First-principles data

rev-vdW-DF2 gives the band of the O-H stretch of hydrogen-bonded OH bonded to Si (the higher in wavenumber of 2 such; one mode per cell) at the reacting site before the step (O)2Hf(NEtMe)2* + H2O → (O)2Hf(NEtMe)(OH)* + HNEtMe (earlier: Hf(NEtMe)4 binds at O-H and loses NEtMe as HNEtMe, then the grafted group loses NEtMe as HNEtMe to another O-H) on amorphous SiO₂ surface model (OH coverage = 4.1 nm⁻²) (1.5 nm² cell) (remark: such values missed their lab check in r2SCAN+rVV10; one small patch, and a learned potential made the glass) a harmonic frequency ω of 3422 cm⁻¹.